First-principles data

gaseous S(NEtMe)2, name: bis(ethylmethylamido)sulfur by ωB97X-D3(BJ) => S-N distance (center to ligand) 1.670 Å, N-S-N angle 111 degrees